Relaxed structures from a DFT study of N on Si's site at the Si core of the 30° Shockley partial in SiC (F-43m)

They can include metastable forms and reference structures, such as a clean host or a free molecule. Learned potentials proposed many of the starting structures, and made any amorphous part.

The defect in the dipole's cell (C288NSi287, net moment 0.9 μB), relaxed in r2SCAN:
576
Lattice="16.4965 -15.1155 0.7512 15.6266 15.1155 -0.6638 0 0 12.3218" pbc="T T T"
C 9.607 7.232 -0.274
Si 20.337 5.348 -0.171
C 20.322 7.224 -0.174
Si 11.402 7.857 -0.192
Si 22.093 7.852 -0.227
C 11.42 9.756 -0.172
C 16.856 2.198 -0.057
Si 13.272 2.825 -0.092
C 13.222 4.712 -0.145
C 18.572 4.715 -0.128
Si 15.001 5.338 -0.125
C 14.985 7.226 -0.135
Si 16.765 7.851 -0.131
C 16.77 9.738 -0.106
Si 13.217 10.373 -0.11
Si 18.547 10.361 -0.124
C 18.566 12.246 -0.071
Si 11.67 0.299 0.044
Si 16.945 0.313 0.033
C 13.26 12.266 -0.039
Si 15.06 12.899 -0.019
C 9.975 -0.365 0.118
C 13.507 -2.837 0.17
Si 9.991 -2.254 0.232
Si 20.654 -2.179 0.181
C 22.523 -5.326 0.317
C 24.31 -2.752 0.328
Si 8.255 -4.819 0.368
Si 24.311 -4.68 0.387
C 8.275 -2.998 0.363
C 6.465 -5.399 0.454
Si 4.705 -2.237 0.549
Si 26.093 -2.14 0.663
C 4.731 -0.34 0.66
Si 3.044 0.318 0.745
C 31.664 -0.319 0.845
Si 29.909 0.323 0.899
C 3.234 2.21 0.916
C 26.11 -0.182 1.043
Si 5.058 2.821 0.977
Si 26.517 2.842 1.149
C 5.098 4.715 1.061
C 26.524 4.723 1.175
Si 6.905 5.32 1.191
Si 8.709 7.873 1.24
C 7.367 -0.504 1.263
C 8.785 2.144 1.319
C 24.748 2.121 1.303
C 10.524 4.703 1.328
Si 22.995 5.373 1.284
C 22.988 7.241 1.294
Si 10.567 2.809 1.385
Si 21.262 2.853 1.394
C 15.902 4.712 1.423
C 21.234 4.73 1.361
Si 12.313 5.335 1.379
Si 17.675 5.34 1.413
C 12.302 7.23 1.362
C 17.656 7.224 1.404
Si 19.43 7.85 1.377
Si 14.091 7.852 1.402
C 14.103 9.745 1.429
C 19.43 9.73 1.398
Si 15.89 10.369 1.445
C 23.337 -0.161 1.523
Si 19.618 0.325 1.55
C 14.181 2.196 1.472
C 19.517 2.207 1.46
Si 15.951 2.826 1.471
C 15.928 12.261 1.507
Si 17.717 12.894 1.497
C 12.528 -0.326 1.622
C 17.863 -0.315 1.584
Si 9.002 0.267 1.573
Si 14.285 0.31 1.584
N 24.744 0.571 1.626
C 14.395 -12.899 1.695
Si 16.184 -12.269 1.674
C 16.231 -10.379 1.734
Si 18.021 -9.749 1.746
Si 16.227 -4.718 1.742
C 16.183 -2.832 1.691
Si 12.614 -2.21 1.71
Si 17.954 -2.2 1.686
Si 12.684 -9.753 1.783
C 12.685 -7.87 1.8
C 18.039 -7.856 1.768
Si 14.466 -7.234 1.769
Si 19.83 -7.227 1.804
C 14.449 -5.35 1.756
C 19.83 -5.326 1.784
Si 10.891 -4.737 1.819
Si 21.622 -4.687 1.83
C 10.858 -2.856 1.784
C 21.606 -2.766 1.764
Si 7.36 -2.306 1.843
Si 23.403 -2.109 1.803
C 23.416 -7.882 1.919
Si 9.138 -7.254 1.897
C 9.127 -5.386 1.911
C 25.22 -5.325 1.961
Si 5.577 -4.767 2.009
C 5.589 -2.896 2.038
Si 27.022 -4.717 2.102
Si 5.795 0.272 2.116
C 27.053 -2.808 2.173
Si 28.873 -2.212 2.256
C 2.18 -0.326 2.278
Si 0.433 0.317 2.326
C 28.987 -0.316 2.406
Si 27.259 0.349 2.504
C 5.987 2.152 2.508
C 27.387 2.229 2.659
Si 25.661 5.377 2.732
Si 7.817 2.744 2.783
Si 23.873 2.921 2.811
C 7.812 4.665 2.766
C 23.886 4.768 2.802
Si 9.606 5.321 2.84
C 9.607 7.231 2.807
Si 22.095 7.861 2.849
C 22.149 2.244 2.943
C 13.218 4.709 2.936
Si 20.337 5.352 2.91
C 14.985 7.226 2.945
C 20.323 7.23 2.905
Si 11.4 7.859 2.887
Si 16.766 7.852 2.95
C 11.416 9.762 2.905
Si 22.245 0.376 3.031
C 11.483 2.184 2.968
C 16.857 2.199 3.022
Si 13.265 2.82 2.991
Si 18.614 2.834 2.996
C 18.573 4.717 2.952
Si 15 5.337 2.956
C 16.775 9.742 2.974
Si 13.213 10.375 2.97
Si 18.557 10.367 2.956
C 13.251 12.269 3.04
C 18.597 12.258 3.008
C 15.198 -0.32 3.128
C 20.524 -0.3 3.108
Si 11.587 0.302 3.136
Si 16.951 0.314 3.108
Si 15.052 12.898 3.061
C 17.055 -12.903 3.203
Si 18.855 -12.274 3.215
C 13.516 -2.841 3.248
C 18.873 -2.823 3.249
Si 15.278 -2.204 3.219
C 9.792 -0.345 3.218
Si 13.536 -12.26 3.256
C 13.567 -10.376 3.307
C 18.905 -10.382 3.286
Si 20.703 -9.761 3.341
Si 15.349 -9.745 3.284
C 15.358 -7.859 3.305
Si 17.141 -7.229 3.305
C 11.789 -5.362 3.344
C 17.13 -5.342 3.291
Si 13.556 -4.723 3.297
Si 18.912 -4.711 3.307
Si 9.947 -2.22 3.317
Si 20.647 -2.182 3.265
C 10.033 -7.877 3.41
C 20.724 -7.862 3.357
Si 11.803 -7.238 3.352
Si 22.518 -7.236 3.432
C 22.528 -5.322 3.398
C 24.346 -2.752 3.415
C 6.457 -5.38 3.534
Si 8.22 -4.738 3.454
Si 24.322 -4.683 3.467
C 8.181 -2.822 3.455
Si 4.766 -2.245 3.625
Si 26.175 -2.193 3.725
C 4.942 -0.351 3.716
Si 3.142 0.303 3.808
C 31.638 -0.321 3.925
C 26.369 -0.312 4.012
Si 29.89 0.322 3.981
Si 24.775 0.521 4.007
C 3.257 2.198 3.99
Si 5.073 2.809 4.051
C 5.104 4.708 4.133
Si 26.544 2.907 4.215
C 24.782 2.309 4.31
C 26.548 4.768 4.252
Si 6.907 5.318 4.267
Si 8.709 7.87 4.321
C 8.75 2.126 4.419
C 10.516 4.694 4.411
C 21.231 4.733 4.443
Si 22.992 5.379 4.367
C 12.299 7.227 4.441
C 22.987 7.244 4.369
C 14.183 2.196 4.55
C 19.509 2.209 4.542
Si 10.553 2.795 4.473
Si 21.253 2.858 4.485
C 15.903 4.712 4.504
Si 12.309 5.33 4.46
Si 17.675 5.339 4.494
C 17.656 7.224 4.485
Si 19.43 7.849 4.459
Si 14.089 7.851 4.482
C 14.102 9.745 4.507
C 19.427 9.728 4.483
Si 15.89 10.369 4.524
C 23.22 -0.266 4.578
Si 14.288 0.309 4.646
Si 19.599 0.326 4.636
Si 15.952 2.825 4.55
C 15.929 12.261 4.582
Si 17.719 12.895 4.568
C 12.535 -0.328 4.669
C 17.851 -0.315 4.663
C 14.392 -12.901 4.776
Si 16.18 -12.268 4.756
C 16.228 -10.379 4.814
Si 18.018 -9.749 4.826
C 18.035 -7.859 4.849
C 14.451 -5.346 4.839
Si 16.227 -4.716 4.823
C 10.859 -2.86 4.838
C 16.18 -2.832 4.773
C 21.584 -2.804 4.843
Si 12.615 -2.213 4.776
Si 17.95 -2.201 4.767
Si 8.931 0.26 4.825
Si 12.696 -9.732 4.864
C 12.693 -7.856 4.883
Si 14.47 -7.228 4.851
Si 19.825 -7.233 4.884
C 19.821 -5.338 4.864
Si 10.893 -4.739 4.885
Si 21.609 -4.704 4.911
Si 23.371 -2.154 4.875
C 23.417 -7.885 4.998
Si 9.138 -7.253 4.958
C 9.128 -5.388 4.956
C 25.22 -5.33 5.044
Si 5.574 -4.773 5.101
Si 7.337 -2.299 5.105
Si 27.022 -4.727 5.193
C 5.576 -2.905 5.151
C 27.058 -2.827 5.275
Si 28.872 -2.21 5.347
C 2.192 -0.324 5.322
Si 0.44 0.316 5.382
Si 5.718 0.289 5.371
C 28.982 -0.312 5.507
Si 27.235 0.347 5.6
C 5.953 2.176 5.607
C 7.338 -0.492 5.684
C 27.369 2.234 5.729
C 7.806 4.672 5.848
Si 25.658 5.389 5.813
Si 7.797 2.759 5.874
Si 23.886 2.899 5.887
C 23.885 4.766 5.88
Si 9.604 5.322 5.922
C 9.607 7.23 5.888
Si 22.094 7.853 5.931
C 11.5 2.185 6.046
C 22.157 2.226 6.007
C 13.221 4.713 6.017
C 18.572 4.715 6.034
Si 15.001 5.339 6.037
Si 20.337 5.349 5.993
C 14.984 7.227 6.026
C 20.322 7.225 5.987
Si 11.401 7.855 5.97
Si 16.764 7.851 6.031
C 11.42 9.753 5.99
Si 18.547 10.361 6.038
Si 22.252 0.35 6.099
C 16.854 2.198 6.104
Si 13.272 2.826 6.07
Si 18.613 2.832 6.08
C 16.768 9.739 6.056
Si 13.216 10.372 6.051
C 18.565 12.247 6.091
C 13.261 12.266 6.121
Si 15.061 12.898 6.142
C 15.182 -0.319 6.211
C 20.509 -0.303 6.175
Si 11.671 0.3 6.205
Si 16.941 0.313 6.19
C 17.059 -12.905 6.278
Si 13.527 -12.262 6.337
Si 18.859 -12.276 6.29
C 13.506 -2.836 6.33
C 18.864 -2.829 6.328
Si 15.271 -2.203 6.299
Si 20.635 -2.188 6.34
C 9.976 -0.365 6.279
C 13.567 -10.376 6.387
C 18.906 -10.385 6.361
Si 20.704 -9.767 6.418
Si 15.348 -9.746 6.365
C 15.358 -7.861 6.386
C 20.723 -7.869 6.436
Si 11.801 -7.229 6.433
Si 17.139 -7.232 6.386
C 11.78 -5.352 6.425
C 17.126 -5.346 6.371
Si 13.552 -4.718 6.378
Si 18.907 -4.716 6.387
Si 9.992 -2.253 6.393
C 10.025 -7.856 6.491
Si 22.516 -7.243 6.512
C 22.522 -5.333 6.478
Si 8.256 -4.818 6.529
Si 24.314 -4.686 6.548
C 8.275 -2.997 6.524
C 24.323 -2.761 6.492
C 6.466 -5.398 6.613
Si 4.704 -2.238 6.711
Si 26.147 -2.176 6.81
C 4.729 -0.34 6.822
Si 3.041 0.317 6.907
C 31.669 -0.32 7.002
C 26.298 -0.285 7.104
Si 29.916 0.32 7.055
C 3.233 2.209 7.078
Si 5.057 2.819 7.139
C 5.097 4.713 7.222
Si 26.521 2.899 7.297
C 26.545 4.766 7.33
C 7.367 -0.504 7.424
C 24.751 2.344 7.404
Si 6.905 5.318 7.352
Si 22.996 5.381 7.446
Si 8.708 7.87 7.402
C 8.784 2.144 7.481
Si 10.567 2.809 7.547
C 10.524 4.703 7.489
C 21.237 4.727 7.522
Si 12.312 5.335 7.541
C 12.301 7.231 7.525
C 22.988 7.247 7.454
Si 19.432 7.849 7.539
C 23.088 -0.311 7.638
C 14.182 2.196 7.634
C 19.517 2.205 7.622
Si 15.952 2.825 7.634
Si 21.267 2.846 7.56
C 15.903 4.712 7.585
Si 17.676 5.339 7.575
C 17.657 7.224 7.566
Si 14.089 7.853 7.564
C 14.1 9.747 7.592
C 19.43 9.729 7.56
Si 15.888 10.37 7.608
C 17.852 -0.318 7.744
Si 9.002 0.267 7.735
Si 14.287 0.31 7.746
Si 19.603 0.32 7.711
Si 24.723 0.526 7.737
C 15.925 12.262 7.671
Si 17.715 12.894 7.659
Si 16.182 -12.271 7.834
Si 17.947 -2.203 7.846
C 12.531 -0.325 7.783
C 14.395 -12.902 7.854
C 16.23 -10.382 7.894
Si 18.019 -9.754 7.906
Si 12.692 -9.733 7.942
C 18.033 -7.864 7.929
Si 14.469 -7.229 7.93
C 14.45 -5.347 7.917
C 19.814 -5.347 7.944
Si 16.225 -4.718 7.903
C 10.859 -2.854 7.945
C 16.179 -2.833 7.852
C 21.559 -2.824 7.922
Si 12.616 -2.209 7.871
Si 23.332 -2.163 7.943
C 12.693 -7.856 7.96
Si 19.822 -7.239 7.964
Si 10.892 -4.734 7.98
Si 21.599 -4.715 7.99
Si 7.36 -2.306 8.005
C 23.415 -7.886 8.081
Si 9.139 -7.248 8.059
C 9.127 -5.382 8.072
C 25.219 -5.33 8.124
Si 5.578 -4.77 8.171
C 5.59 -2.898 8.2
Si 27.022 -4.726 8.271
C 27.06 -2.83 8.347
Si 5.794 0.272 8.278
Si 28.877 -2.215 8.423
C 2.176 -0.326 8.441
Si 0.427 0.316 8.492
C 29.019 -0.32 8.576
Si 27.291 0.327 8.661
C 5.986 2.152 8.669
C 27.374 2.226 8.805
Si 7.816 2.744 8.944
C 7.812 4.664 8.928
Si 25.662 5.387 8.893
Si 23.888 2.944 8.979
C 23.881 4.792 8.975
Si 9.605 5.321 9.002
C 9.606 7.231 8.969
Si 22.099 7.856 9.016
C 11.483 2.184 9.129
C 22.165 2.223 9.096
C 13.218 4.709 9.098
C 18.577 4.715 9.114
Si 15 5.337 9.118
Si 20.343 5.348 9.072
C 14.985 7.226 9.106
C 20.326 7.227 9.068
Si 11.399 7.859 9.053
Si 16.767 7.852 9.111
C 16.775 9.742 9.136
C 11.414 9.762 9.076
Si 13.21 10.376 9.136
Si 18.557 10.366 9.118
Si 22.222 0.332 9.194
C 16.86 2.198 9.185
Si 13.266 2.82 9.152
Si 18.62 2.831 9.159
C 13.247 12.271 9.212
C 18.597 12.258 9.169
Si 15.047 12.898 9.228
C 15.202 -0.32 9.294
C 20.493 -0.312 9.278
Si 11.588 0.302 9.297
Si 16.957 0.313 9.275
C 17.052 -12.905 9.365
Si 13.526 -12.262 9.414
Si 18.853 -12.276 9.377
C 18.903 -10.385 9.448
Si 15.348 -9.747 9.444
C 13.517 -2.84 9.41
C 18.859 -2.833 9.411
Si 15.279 -2.204 9.381
Si 20.629 -2.196 9.423
C 9.793 -0.345 9.38
C 13.566 -10.376 9.466
Si 20.701 -9.763 9.503
C 15.356 -7.861 9.466
C 20.721 -7.866 9.519
Si 11.806 -7.233 9.513
Si 17.138 -7.233 9.466
C 11.79 -5.358 9.505
C 17.124 -5.347 9.452
Si 13.557 -4.721 9.458
Si 18.904 -4.719 9.467
Si 9.947 -2.22 9.478
C 10.035 -7.868 9.572
Si 22.516 -7.24 9.593
C 22.522 -5.33 9.558
Si 8.221 -4.739 9.617
Si 24.314 -4.679 9.625
C 8.181 -2.822 9.617
C 24.329 -2.749 9.566
C 6.459 -5.384 9.698
Si 4.766 -2.246 9.786
Si 26.169 -2.184 9.887
C 4.941 -0.352 9.878
Si 3.14 0.303 9.97
C 31.631 -0.321 10.1
Si 24.769 0.52 10.093
C 26.407 -0.315 10.2
Si 29.88 0.321 10.157
C 3.257 2.197 10.152
Si 5.072 2.809 10.212
C 5.103 4.709 10.295
Si 26.534 2.906 10.377
C 26.551 4.769 10.411
Si 6.907 5.318 10.429
C 24.784 2.328 10.493
Si 23.001 5.365 10.543
C 22.99 7.236 10.544
Si 8.707 7.874 10.482
C 8.75 2.126 10.58
Si 10.553 2.795 10.634
Si 21.269 2.848 10.639
C 10.516 4.694 10.572
C 21.238 4.726 10.606
Si 12.309 5.33 10.621
C 12.3 7.226 10.603
C 17.657 7.223 10.646
Si 19.431 7.848 10.619
Si 14.09 7.851 10.643
C 19.428 9.727 10.643
C 23.207 -0.273 10.747
C 14.184 2.196 10.711
C 19.52 2.205 10.706
Si 15.953 2.825 10.712
C 15.903 4.712 10.665
Si 17.676 5.338 10.654
C 14.103 9.744 10.669
Si 15.89 10.369 10.685
C 15.929 12.261 10.744
Si 17.718 12.895 10.73
C 12.536 -0.328 10.831
C 17.863 -0.316 10.84
Si 14.29 0.309 10.808
Si 19.619 0.322 10.811
C 14.384 -12.902 10.939
Si 16.176 -12.27 10.917
C 16.182 -2.832 10.937
Si 12.615 -2.213 10.938
Si 17.952 -2.202 10.932
C 16.226 -10.38 10.976
Si 18.016 -9.75 10.988
Si 12.695 -9.732 11.023
C 12.694 -7.855 11.043
C 18.033 -7.86 11.01
Si 14.47 -7.228 11.012
Si 19.823 -7.234 11.045
C 14.452 -5.346 11.001
C 19.819 -5.34 11.024
Si 10.893 -4.74 11.048
Si 16.227 -4.717 10.985
C 10.86 -2.861 11.001
C 21.577 -2.809 11
Si 23.358 -2.142 11.024
Si 8.931 0.26 10.986
Si 9.14 -7.257 11.123
C 9.128 -5.39 11.119
Si 21.606 -4.705 11.069
C 23.416 -7.884 11.16
C 25.215 -5.324 11.206
Si 5.574 -4.774 11.263
C 5.577 -2.906 11.312
Si 7.338 -2.299 11.266
Si 27.014 -4.716 11.362
C 27.039 -2.806 11.454
Si 28.857 -2.204 11.518
C 2.191 -0.323 11.485
Si 0.439 0.317 11.547
Si 5.719 0.289 11.531
C 28.95 -0.308 11.704
C 7.339 -0.492 11.844
Si 27.181 0.364 11.77
C 5.954 2.176 11.768
C 27.366 2.236 11.893
Si 7.798 2.759 12.035
C 7.806 4.673 12.01
Si 25.659 5.371 11.976
Si 23.908 2.834 12.063
C 23.899 4.724 12.074
Si 9.604 5.323 12.083
C 11.499 2.185 12.207
C 22.163 2.23 12.174
Si 18.615 2.832 12.238
Si 22.331 0.369 12.272
C 17.057 -12.904 12.439
C 15.184 -0.319 12.374
C 20.57 -0.298 12.369
Si 13.524 -12.264 12.499
Si 18.858 -12.275 12.451
C 13.564 -10.379 12.549
C 18.906 -10.383 12.522
Si 15.347 -9.747 12.527
C 15.358 -7.861 12.547
Si 17.141 -7.229 12.547
C 17.131 -5.343 12.533
Si 13.551 -4.72 12.539
Si 18.913 -4.71 12.548
C 18.877 -2.822 12.493
Si 15.272 -2.203 12.462
Si 20.704 -9.765 12.579
C 20.724 -7.865 12.598
Si 11.799 -7.236 12.594
C 11.78 -5.356 12.587
C 10.025 -7.869 12.656
Si 22.517 -7.238 12.673
